Calculated properties

With RPBE, we obtain for volume diffusion of Au in fcc Ir (remark: the same calculation in r2SCAN missed its lab check) an E_m of the substitutional Au–Ir vacancy pair of 2.47 eV.